DFT results

With PBEsol at r2SCAN's lattice, we obtain for P on O's site in β-Ga2O3 in C2/m (charge -1, at a 3-fold site of O, Cs symmetry) an average distance between the defect P atom and 3 neighboring Ga atoms of 2.243 angstrom.

Calculations on Co_{Si} in sinoite (Si₂N₂O) (charge 0, spin 5/2, about C1 symmetry, nucleus: N with 2 Si at 1.71 to 1.72 Å and 1 Co at 1.84 Å, 1.84 Å from the atom with the most spin) with r2SCAN on HSE06 geometries (remark: in a test radical the isotropic part was over 25% off the all-electron value) yield an a_iso(¹⁴N) of 11.3 MHz and a ¹⁴N anisotropic hyperfine constant b (A∥ = a + 2b) of -2.08 MHz.

Calculations on a rutile TiO₂ supercell (16 formula units) containing 2 interstitial H plus 1 Pb substituting for Ti (energetically most favorable arrangement found, stress-free (P1), referred to the ideal rutile cell with a ≤ b) with DFT (PBEsol) (remark: not checked against measurements; the rutile cell can't hold a distortion that may lower it) yield an a of 4.591 angstrom, a b lattice parameter of 4.730 angstrom, a c lattice parameter of 3.000 angstrom, a V_cell/Z of 32.55 Å3 and a max(abs(α − 90°), abs(β − 90°), abs(γ − 90°)) of 1.8 deg.

Calculations on tungsten diffusion along the [001]-tilt Σ13 (510) symmetric grain boundary in bcc Mo with DFT (PBEsol) (remark: the same calculation in r2SCAN missed its lab check) yield a segregation energy relative to the most stable site in bulk Mo (negative = favourable) of 0.00 eV.

With r2SCAN+rVV10, we obtain for the reaction Zn-O + H2 → Zn-H + H-O of one molecule with one Zn-O bond in ZnSnO₃ in non-crystalline form (one bond selected for low product energy, r = 1.88 Å, CN(attacked Zn) = 4 O, CN(leaving O) = 3 Zn, angles to the bond at the leaving atom 97° and 101°) (remark: a learned potential made the glass; other bonds change too; reducing the cations instead may be far more favourable; the molecule falls apart with no barrier) a ZPE correction to ΔE_rxn (relative to the separated gas molecule and glass) of 0.23 eV.

Calculations on cleavage of NiCl₂* into NiCl* + Cl* on a δ-Ni₂Si(100) slab (cell axes b < a < c) terminated by Ni and pre-covered by 13.4 Si per nm² (surface cell area 1.05 nm²) with rev-vdW-DF2 (remark: this method missed its lab check on clean surfaces' barriers; the saddle is mainly another motion than the bond's breaking) yield an apparent activation barrier, referenced to the gas-phase reactant of -3.41 eV and a change in apparent activation energy relative to the clean surface, both measured from the gas phase of 0.25 eV.

Calculations on a free-standing (11-20) film of 8 cation layers cut from hexagonal (P-3m1) La2O3 (indexed on a 3.9 × 3.9 × 6.1 Å cell, with 2 H2O taken up on each face per 41 Å² cell) with HSE06 on r2SCAN+rVV10 geometries (remark: the same calculation in r2SCAN+rVV10 missed its lab check) yield an E_surf (mean of both faces, relative to the crystal and free H2O at 0 K) of -0.09 J m⁻² and a ΔE_ads per H₂O vs. the bare slab (exothermic if negative) of -1.459 eV.

With DFT (r2SCAN), we obtain for an In atom (with a share of the trapped electrons; neighbours O at 2.17, 2.28, 2.36, 2.36 and 2.37 Å; nearest metal In at 2.85 Å; 2.47 Å from the defect) at interstitial H (charge -1; as a hydroxyl; nearest metals Zn at 2.3 Å, In at 2.5 Å, Zn at 2.5 Å, In at 2.7 Å and In at 3.0 Å) in amorphous oxide with a metal composition of In:Ga:Zn = 3:1:1 (remark: such values missed their lab check, which had only other elements; a learned potential made the glass; metals trap two of the electrons, and in HSE06 such forms are almost never as stable as charge +1) a ¹¹⁵In quadrupole coupling C_Q (eQV_zz/h) of -186 MHz and an asymmetry parameter η of the electric field gradient tensor of 0.61.